DFT results

With DD-RSH-CAM, we obtain for the Ta_{i} defect in cubic ordered Ga0.875Al0.125As (space group F-43m, No. 216) (ordered phase of the alloy) a distance from the Ta atom to its nearest neighbour, Ga (charge +2) of 2.69 Å, a distance from the Ta atom to its nearest neighbour, Ga (charge +1) of 2.56 Å and a distance from the Ta atom to its nearest neighbour, Ga (charge 0) of 2.54 Å.